Computed values

We ran HSE06 ΔSCF on r2SCAN geometries on an O atom (of a hydroxyl; neighbours Zn at 1.96 Å (which has 3 O), Zn at 2.02 Å (4 O), Zn at 2.04 Å (4 O); H at 1.026 Å; 1.03 Å from the defect) at an O vacancy holding two H (charge +2; as one H on metal and a hydroxyl; the missing O was bonded to 4 Zn; nearest metals Zn at 1.7 Å, Zn at 2.0 Å, Zn at 2.2 Å, Zn at 2.6 Å and In at 3.1 Å) in amorphous In-Zn-O with In:Zn = 1:5 (remark: a learned potential made the glass; includes a lasting rearrangement of the glass; without the cell's charged background, about 0.2 eV higher per unit of positive charge) and found that its core-level O 1s binding-energy shift (relative to its element's mean in the defect-free film) is 1.18 eV.
When interstitial O near SiO₂ on Si-strained Si₀.₇₅Ge₀.₂₅(001) (8.5 Å into the Si0.75Ge0.25 from interface 1, bonded to 2 Si at charge 0, Fermi level at the VBM of Si0.75Ge0.25, against O2 molecules) is calculated with HISS (remark: one site in one model; not converged with the cell's size; not checked against measurements), the formation energy (charge 0) is -3.03 eV.
We ran HSE06 on V_Ge near the GeO₂/Ge(001) interface (3.5 Å into the Ge from interface 1, Ge coordination 4) (remark: one site in one model; one charge is only metastable; not converged with the cell's size; this method missed its lab check) and found that its vertical level above valence band of Ge (charge -2 to -3) is 0.91 eV, its relaxation energy after the vertical transition (charge -2 to -3) is 0.12 eV, its vertical level above valence band of Ge (charge -3 to -2) is 0.68 eV, its relaxation energy after the vertical transition (charge -3 to -2) is 0.10 eV and its mass-weighted displacement ΔQ between the charge states (-2/-3) is 2.8 amu^½ Å.
When a polar Pca2_1 Hf₀.₅Zr₀.₅O₂(001) slab between the O faces of two IrO₂(100) electrodes shorted together (8 cation planes thick, ordered alloy, rutile IrO2 strained to fit the film, abrupt single-domain model, polarization counted from cubic fluorite, with 1/2 O removed and 1/2 F added for each outermost cation at its top interface, polarized away from the top interface) is calculated with r2SCAN+rVV10 (remark: not checked against measurements; the reference film became distorted at an interface; includes any change in the interface's reconstruction), the energy change from the stoichiometric interface (relative to O2 and F2 at 0 K, uncorrected) is -1.52 eV per O replaced.
We ran binary-encounter-Bethe (BEB) theory on G0W0 levels//ωB97X-D3(BJ) on gaseous BMe2(CH2Ph) (name: (benzyl)dimethylborane) (remark: not checked against measurements) and found that its total electron-impact ionization cross section at 10 eV is 0.422 Å², its total electron-impact ionization cross section at 12 eV is 1.33 Å², its total electron-impact ionization cross section at 15 eV is 3.99 Å², its total electron-impact ionization cross section at 20 eV is 9.80 Å², its total electron-impact ionization cross section at 30 eV is 18.1 Å² and its total electron-impact ionization cross section at 50 eV is 24.5 Å².
When an ordered monolayer of the amine C12H27N (R-NH2 → RNH2*, R = dodecyl) on bare Ni(111) (4.81 molecules per nm², 1 per cell) is calculated with BEEF-vdW on rev-vdW-DF2 geometries (remark: not checked against measurements), the reaction energy per molecule (from the uncoated surface and the gas, negative if favourable) is -1.25 eV and the work function of the uncoated surface is 5.28 eV.
When the reaction W-O + HCl → W-Cl + H-O of one molecule with one W-O bond in a-WO₃ (site selected as typical, W–O distance 1.81 Å, first shell of 4 O for the attacked W and 2 W for the leaving O, W–O–W = 124°) is calculated with rev-vdW-DF2 on r2SCAN+rVV10 geometries (remark: the same calculation in r2SCAN+rVV10 missed its lab check on reaction energies; a learned potential made the glass; its cells are open ones, with large voids; the search is unsure in glasses with a metal; the attacked bond doesn't fully break), the reaction energy (from the free gas and the empty glass, negative if favourable) is -0.01 eV.
We ran DD-RSH-CAM on Au_Zn in orthorhombic Mg1 O2 Zn1 in Pmc2₁ (atomically ordered alloy) (remark: a charge may not be stable; this method missed its lab check) and found that its highest stable charge is 3 e.
We ran r2SCAN on P-4m2 Si₃Ge containing P_Si substitutional defects at 1.9×10²⁰ cm⁻³ (0.521% of all Si sites) (ordered alloy, neutral dopants repeated periodically, site with 4 Si neighbors, r2SCAN lattice constants of the undoped host, site symmetry -42m, SOC neglected) (remark: the same calculation in HSE06 missed its lab check; another form is close in energy, and other methods may prefer it) and found that its computed change in the band gap (undoped host with as many electrons in jellium) is 0.001 eV.
We ran r2SCAN on HSE06 geometries on Au_Ge in diamond-cubic germanium (at the measured lattice, charge 0, spin 1/2, about Cs symmetry, nucleus: Ge with 4 Ge at 2.45 to 2.49 Å, 4.55 Å from the atom with the most spin, mean of 2 alike) (remark: sensitive to the k-mesh; rough, as it's sensitive to the k-mesh; the isotropic part lacks core polarization) and found that its isotropic ⁷³Ge hyperfine coupling a is -4.97 MHz and its axial ⁷³Ge hyperfine coupling b (A∥ = a + 2b) is -1.03 MHz.
We ran r2SCAN-D4//ωB97X-D3(BJ) on the gas-phase oxidative addition Ir(hfac)(CO) + SiH2Cl2 → Ir(SiH2Cl)(hfac)Cl(CO) (hfac: hexafluoroacetylacetonate) (remark: the same calculation in ωB97M-V missed its lab check on transition metals' reaction enthalpies) and found that its reaction enthalpy at 298 K is -191.5 kJ/mol.
We ran optB88-vdW//rev-vdW-DF2 on CH₃CH(CH₃)NH₂* → CH₃CH(CH₃)NH* + H*, Al/Cu-terminated θ-CuAl₂(101) (remark: the same calculation in rev-vdW-DF2 missed its lab check) and found that its activation barrier from the adsorbed reactant is 1.01 eV and its energy of the transition state relative to the gas-phase reactant is -0.19 eV.
When F in-diffusion at the Si-terminated (021) surface of C49-TiSi₂ (axes a < c < b, 1.2 F atoms/nm², from its most stable site on the surface to that up to 2.37 Å deep) is calculated with r2SCAN+rVV10 on rescaled rev-vdW-DF2 geometries (remark: not checked against measurements; the real surface would probably be partly covered by its own adatoms), the overall barrier (without zero-point energy) is 3.39 eV.
When the gas-phase ligand exchange Al(CH3)2Cl + SiH2I2 → Al(CH3)ClI + SiH2ICH3 is calculated with PBE0-D3(BJ)//ωB97X-D3(BJ) (remark: not checked against measurements), the activation enthalpy at 298 K (from separated reactants, singlet path) is 67.4 kJ/mol.
We ran r2SCAN on an O atom (bonded to 1 In and 3 Zn; 2.94 Å from the defect) at an O vacancy holding one H (charge +1; as H on metal; the missing O was bonded to 3 In; nearest metals In at 1.9 Å, In at 2.3 Å, In at 2.6 Å, Zn at 3.3 Å and Zn at 3.3 Å) in amorphous In-Zn-O with In:Zn = 1:1 (remark: such values missed their lab check; a learned potential made the glass; includes a lasting rearrangement of the glass) and found that its quadrupole coupling C_Q of ¹⁷O is 2.05 MHz and its field-gradient asymmetry η is 0.75.
When a Ga vacancy near the interface of a HfO₂ layer on a GaN(0001) substrate (6.1 Å inside GaN from its Ga-polar (0001) interface with HfO₂ (interface 1), bonded to 4 N) is calculated with TASK (remark: one site in one model; the same calculation in HSE06 missed its lab check), the transition level above valence band of GaN (0/-1) is 0.86 eV.
We ran PBEsol on the band of the Ga-O stretch of OH bonded to two Ga (mixed with the In-O stretch of OH bonded to Ga and In; the lower in wavenumber of 2 such; one mode per cell) at the reacting site after the step O-GaMe2* + H2O → O-GaMe(OH)* + CH4 (earlier: GaMe3 binds at O-H and loses Me as CH4) on amorphous InGaZnO4 with 6.9 OH per nm² (1.2 nm² cell) (remark: one small patch, and a learned potential made the glass; the product may have lower forms) and found that its mean length of the stretching bonds is 1.992 Å.
When the product complex of the gas-phase protolysis MoHCl3 + H2 → MoH2Cl2 + HCl (triplet) is calculated with r2SCAN-D4//ωB97X-D3(BJ) (remark: not checked against measurements), the enthalpy at 298 K relative to the separated reactants is 115.9 kJ/mol.
When the reaction Co(iPr-dad)2* → Co(CH3CH(CH3)NCHCNCH(CH3)CH3)(iPr-dad)* + H* on Si-terminated CoSi2(111) precovered with 6.1 H per nm² (1.49 nm² cell, iPr-dad: 1,4-diisopropyl-1,4-diazabutadiene) is calculated with harmonic transition-state theory on rev-vdW-DF2 (remark: this method missed its lab check on clean surfaces' barriers; may be too fast, as any rise to the separated fragments isn't counted), the log10 of the forward rate constant in s⁻¹ (200 °C) is 2.0, the log10 of the forward rate constant in s⁻¹ (300 °C) is 3.8 and the log10 of the forward rate constant in s⁻¹ (400 °C) is 5.1.
When the aqueous oxidation of the Si-Ge bond of SiH(GeH3)(OH)-GeH3 (a cluster model of SiGe) by ClO⁻ (3 further explicit waters, etchant at 1 mol/L, one-step oxidation) is calculated with r2SCAN-D4/SMD//B3LYP-D4 (remark: this method missed its lab check; the change with temperature is unreliable; only the oxidant's O transfer was searched, and its Cl transfer may be much faster; ωB97M-V's barriers for Ge and SiGe are far above those from measured etch rates), the log10 of the Eyring rate per bond in s⁻¹ (80 °C, 1 mol/L of etchant) is 5.5.
We ran HSE06 on r2SCAN geometries on an O atom (bonded to 3 Ga; 3.49 Å from the defect) at an O vacancy holding one H (charge +1; as H on metal; the missing O was bonded to 2 In and 2 Ga; nearest metals Ga at 1.9 Å, In at 2.1 Å, In at 2.3 Å, Ga at 2.5 Å and Ga at 3.7 Å) in amorphous In-Ga-O with In:Ga = 1:2 (remark: such values missed their lab check; a learned potential made the glass; the structure isn't a minimum in HSE06) and found that its quadrupole coupling C_Q of ¹⁷O is 6.38 MHz.
We ran HSE06 on a Vac_Ga-O_N pair in alpha-gallium nitride (total spin moment of 1 μB in the +1 charge state and 2 μB in the 0 charge state) (remark: the spin is unsure; may be a broken-symmetry spin state) and found that its mass-weighted displacement ΔQ between the charge states (+1/0) is 1.87 amu^½ Å and its largest displacement of an atom between the charge states (+1/0) is 0.19 Å.
We ran r2SCAN+rVV10 on r2SCAN geometries on Ru_i in amorphous CaMgSi₂O₆ (charge q = +3, EF − E_VBM = Eg/2, mean of the per-cell minimum-energy sites) (remark: not checked against measurements; a learned potential made the glass) and found that its solution energy (against bulk Ru) is 3.91 eV and its solution energy (against a free Ru atom) is -2.76 eV.
We ran r2SCAN on HSE06 geometries on a N_O-B_Si pair in hafnon (hafnium silicate) (charge -1, spin 1/2, about Cs symmetry, nucleus: O with 1 B at 1.50 Å and 2 Hf at 2.10 to 2.18 Å, 2.56 Å from the atom with the most spin, mean of 2 alike) and found that its quadrupole coupling eQVzz/h of ¹⁷O is -3.77 MHz and its net spin on the atom (in its Voronoi cell) is 0.022 electrons.
When the band of the antisymmetric Mo-O stretch of O bonded to Mo (mixed with the bend of NH bonded to three Al; one mode per cell) at the reacting site after the step O-H* + MoO2Cl2 → O-MoO2Cl* + HCl on (101̄0) surface of AlN with one OH group bonded to each outermost aluminum and one hydrogen atom to each outermost nitrogen (cell area 0.9 nm²) is calculated with r2SCAN+rVV10 (remark: not checked against measurements; the product may have lower forms), the infrared intensity (per cell, field normal to the surface) is 95 km/mol.
When the band of the bend of CH bonded to two C and Ir (mixed with the skeletal bend at CH bonded to two C and Ir; rock of CH2 bonded to two C; the 5th highest in wavenumber of 5 such; one mode per cell) at the reacting site after the step O-H* + Ir(MeCp)(chd) → O-Ir(chd)* + MeCpH (chd = 1,3-cyclohexadiene) on hydroxylated (101) face of α-cristobalite SiO₂ with 4.9 OH nm⁻² present as single silanols (cell area 1.6 nm²) is calculated with r2SCAN+rVV10 (remark: not checked against measurements; the product may have lower forms), the infrared intensity (per cell, field normal to the surface) is 0.7 km/mol.
When the ligand redistribution WH₂(O)F₂(g) + SiH₄(g) → WH₃(O)F(g) + SiH₃F(g) is calculated with transition-state theory with Eckart tunneling on CCSD(T)//ωB97X-D3(BJ) (ωB97X-V for some structures) (remark: not checked against measurements; its basis overbinds saddles with such heavy atoms, so the barrier is probably too low), the log10 of the rate constant in cm³ molecule⁻¹ s⁻¹ (100 °C, high-pressure limit) is -18.9, the log10 of the rate constant in cm³ molecule⁻¹ s⁻¹ (200 °C, high-pressure limit) is -17.8, the log10 of the rate constant in cm³ molecule⁻¹ s⁻¹ (300 °C, high-pressure limit) is -17.0 and the log10 of the rate constant in cm³ molecule⁻¹ s⁻¹ (400 °C, high-pressure limit) is -16.4.
We ran r2SCAN+rVV10 on In on free-standing pristine 1L h-BN under +4% biaxial strain (tensile) (adsorption site, 72-atom periodic sheet) and found that its highest filled level relative to the vacuum (on the atom's side) is -2.99 eV and its lowest empty level relative to the vacuum (on the atom's side) is -2.39 eV.
We ran HSE06 on La on Hf's site next to W on Hf's site in monoclinic HfO2 in P21/c (charge +2, spin 1/2, about C1 symmetry, nucleus: O with 2 Hf at 2.04 to 2.08 Å, 1 O at 2.09 Å and 1 La at 2.36 Å, 2.09 Å from the atom with the most spin) and found that its net p spin on the atom (in its PAW sphere) is 0.387 electrons.
We ran HSE06-D3(BJ)//r2SCAN+rVV10 on the reaction Mg(SCH3)2* → Mg vacancy + Mg(SCH3)2(g) at a top Mg atom (originally bonded to 5 F) on (110) MgF₂ (1.58 nm² surface cell) (remark: not checked against measurements; a state may be metastable) and found that its desorption energy of the etch product is 4.85 eV.
We ran HISS + one-dimensional multiphonon theory with HSE06 coupling on Ca on Ga's site next to a vacancy of O in beta-Ga2O3 in C2/m (on the Ga site with 6 O neighbours at a mean 2.00 Å and the O site with 3 Ga neighbours at a mean 1.87 Å, net spin 1 μB at charge 0 and 0 μB at charge -1, in a metastable form at charge 0) (remark: one charge is never the lowest (negative U); such values missed their lab check badly, and real capture can be far faster) and found that its direct multiphonon capture cross-section at 300 K (electron capture at charge 0) is 7.9e-15 cm².
We ran r2SCAN ΔSCF on HSE06 geometries on an O atom (bonded to 4 Hf at 2.03 to 2.77 Å; 2.6 Å from the defect's centre; 1.1 Å into the amorphous HfO2 from the SiO2/HfO2 interface nearest the channel's upper face) at an O vacancy (charge 0; 1.5 Å into the amorphous HfO2 from the SiO2/HfO2 interface nearest the channel's upper face) in a stack of HfO₂/SiO₂/Si(110) (remark: atoms' shifts narrowly missed their lab check; one small model of the interface) and found that its core-level O 1s binding-energy shift (relative to the same atom without the defect) is 0.09 eV.